{"compound": "bare tungsten(110)", "system": "trimethylaluminium adsorbed, 1.13 nm² cell", "method": "transition-state theory on rev-vdW-DF2//r²SCAN+rVV10", "remark": "this method missed its lab check on desorption", "activation energy of non-dissociative desorption at 250 °C (Arrhenius) [eV]": 1.82, "log10 of the molecular desorption rate constant in s⁻¹ at 150 °C": -1.9, "log10 of the molecular desorption rate constant in s⁻¹ at 250 °C": 2.3, "log10 of the molecular desorption rate constant in s⁻¹ at 350 °C": 5.1, "log10 of the molecular desorption rate constant in s⁻¹ at 450 °C": 7.1}
{"compound": "reaction CH3CC* + O* → CH2CC* + OH* on the Co(0001) surface", "method": "rev-vdW-DF2", "remark": "this method missed its lab check", "activation energy E_a (reference: reactants adsorbed separately) [eV]": 1.37}
{"compound": "rock-salt TiN", "space_group": "Fm-3m", "system": "Ta migration by the vacancy mechanism, path: the lowest for long-range travel, on Ti's site, paired with a vacancy of Ti", "method": "r2SCAN meta-GGA", "remark": "not checked against measurements", "lowest principal value of the migration dipole tensor, P_saddle − ⟨P_ground⟩ with the ground state averaged over its orientations (positive when it dilates the lattice) [eV]": 2.5, "ΔP_2 (ΔP_1 ≤ ΔP_2 ≤ ΔP_3), principal values of the saddle-point elastic dipole minus the orientation-averaged ground-state dipole, positive = expansive [eV]": 5.6, "max. principal value of the migration dipole tensor, transition state minus orientational average of the ground state (> 0 for expansion) [eV]": 31.6}
{"compound": "MoSi2", "space_group": "I4/mmm", "system": "freestanding 1.13-nm-thick (110)-oriented thin film, 5 atomic layers, with 5.6 N atoms/nm² adsorbed in an ordered layer on the top face, 300 K, current along [1-1-1]", "method": "RPBE on rescaled r²SCAN geometries", "remark": "not checked against measurements", "Sharvin conductance per unit width [G₀/nm]": 4.12, "ballistic conductance per unit cross-sectional area [×10¹⁵ S/m²]": 0.280, "ratio of ballistic conductance per cross-sectional area to that of the bulk": 1.93, "conductivity normalised by its bulk value at the same constant τ": 0.981, "ballistic conductance relative to the clean film along the same crystal direction": 0.859}
{"compound": "the reaction cyclo[CH(O)CHCH2CHCHCH]* + O* → cyclo[CCH(O)CHCH2CHCH]* + OH* on Ir(211)", "method": "harmonic transition-state theory on optB88-vdW//rev-vdW-DF2", "remark": "the same calculation in rev-vdW-DF2 missed its lab check on barriers", "base-10 logarithm of the per-site forward rate constant in s⁻¹ at 200 °C and unit coverages": -2.7, "base-10 logarithm of the per-site forward rate constant in s⁻¹ at 300 °C and unit coverages": 0.1, "base-10 logarithm of the per-site forward rate constant in s⁻¹ at 400 °C and unit coverages": 2.0, "log₁₀(k_−1/s⁻¹), reverse step, per site with θ = 1 for each reacting adsorbate, T = 300 °C": 4.2}
{"compound": "gaseous CF3CO", "system": "name: trifluoroacetyl radical", "method": "binary-encounter-Bethe (BEB) theory on Hartree-Fock orbitals with an ωB97M-V threshold", "remark": "not checked against measurements", "incident electron energy at maximum ionization cross section [eV]": 118}
{"compound": "the gas-phase dissociative electron attachment e⁻ + MoO(NMe2) → MoO + NMe2⁻", "method": "B2GP-PLYP-D3(BJ)//ωB97X-D3(BJ)", "remark": "not checked against measurements", "thermochemical onset at 0 K [eV]": 3.31}
{"compound": "cubic Sc2O3", "space_group": "Ia-3", "system": "N on O's site next to a vacancy of Sc, charge +2, C1 symmetry, local vibrational mode: the highest of 3", "method": "PBEsol at r²SCAN's lattice", "remark": "its lab check passed, but had no case like this", "wave number within the harmonic approximation [cm-1]": 1302}
{"compound": "*Nb(CH3)Cl2 → *NbCl2 + *CH3 on the Si-terminated (10-12) facet of NbSi2", "method": "harmonic transition-state theory on r²SCAN+rVV10//rev-vdW-DF2", "remark": "the same calculation in rev-vdW-DF2 missed its lab check on barriers; the surface itself rearranges", "log10 of the forward rate constant in s⁻¹ at 200 °C": 4.2, "log10 of the forward rate constant in s⁻¹ at 300 °C": 5.8, "log10 of the forward rate constant in s⁻¹ at 400 °C": 6.9, "log₁₀(k_−1/s⁻¹), reverse step, per site with θ = 1 for each reacting adsorbate, T = 300 °C": 3.3}
{"compound": "the gas-phase ion-pair formation e⁻ + Zr(O)H2 → Zr(O)H⁺ + H⁻ + e⁻", "method": "ωB97M-V//ωB97X-D3(BJ)", "remark": "not checked against measurements", "thermochemical onset at 0 K [eV]": 9.21}
{"compound": "the gas-phase dissociative ionization e⁻ + SnHMe → SnMe + H⁺ + 2 e⁻", "method": "CCSD(T)//ωB97X-D3(BJ)", "remark": "not checked against measurements", "thermochemical onset at 0 K [eV]": 16.20}
{"compound": "F-adsorbed Si-terminated CoSi2(111) surface of the fluorite phase, 1 F atom per cell", "system": "cut with its top layer 0.77 Å above the next (Co) layer, 147 Å² surface cell", "method": "LAK + Boltzmann transport", "remark": "the same calculation in r2SCAN missed its lab check on pure metals", "surface diffuseness 1 − p (0 = fully specular)": 0.424, "slope of film resistivity versus inverse thickness per surface, thick-film limit [μΩ cm nm]": 8.08, "diffuse scattering cross section per defect [Å²]": 18.5, "Δ(ρt) relative to the clean surface, per defect per nm² [μΩ cm nm]": 3.53}
{"compound": "neutral loss of H from rearranged gaseous Si(O)H⁺ yielding the fragment ion SiO⁺", "method": "ωB97M-V//ωB97X-D3(BJ)", "remark": "not checked against measurements", "ΔE of dissociation at 0 K [eV]": 6.31}
{"compound": "dissociation step *Co(CH2CHCH2)(CO)3 → *Co(CH2CHCH2)(CO)2 + *CO on the (100) facet of CoSi terminated by both Co and Si", "method": "r²SCAN+rVV10//rev-vdW-DF2", "remark": "the same calculation in rev-vdW-DF2 missed its lab check; the slab's lower magnetic state isn't used", "TS energy vs. gas-phase reactant [eV]": -1.93}
{"compound": "amorphous In-Ga oxide (In:Ga = 1:5)", "system": "Ga atom (neighbours O at 1.82, 1.88, 1.88 and 1.88 Å; nearest metal Ga at 3.02 Å; 4.72 Å from the defect) at an O vacancy holding one H (charge 0; as H on metal; the missing O was bonded to 1 In and 2 Ga; nearest metals Ga at 1.9 Å, In at 2.1 Å, Ga at 2.1 Å, Ga at 3.1 Å and Ga at 3.6 Å)", "method": "LAK on r²SCAN geometries", "remark": "not checked against measurements; a learned potential made the glass; the isotropic part lacks core polarization; this form is never the stable one in HSE06", "isotropic ⁶⁹Ga hyperfine interaction A_iso [MHz]": 110, "principal ⁶⁹Ga hyperfine coupling constant of smallest magnitude [MHz]": 105, "intermediate-magnitude ⁶⁹Ga A-tensor principal component [MHz]": 106, "⁶⁹Ga hyperfine principal value (largest in magnitude) [MHz]": 120}
{"compound": "a-SiO2 (4.1 OH/nm²)", "system": "reaction O-[C5H13O2Si]* + Hf(OtBu)4 → O-Hf(OtBu)3* + [C5H13O2Si]OtBu (Hf(OtBu)4 = tetrakis(tert-butoxo)hafnium) at a full inhibitor layer of trimethoxy(propyl)silane (bound by Si(nPr)(OMe)3 + H* → SiC5H13O2* + CH4O; 2.8 per nm²), 1.45 nm² cell, gas at 10 Pa", "method": "transition-state theory on r²SCAN+rVV10", "remark": "not checked against measurements; from a constrained structure, not a true saddle; one patch of a glass that a learned potential made; the slab has a lower form; with estimated vibrations", "log10 of the attempt frequency for reaction from the adsorbed state in s⁻¹ at 250 °C": 8.7, "base-10 logarithm of the unimolecular rate constant from the adsorbed state in s⁻¹ at 250 °C": -41.2}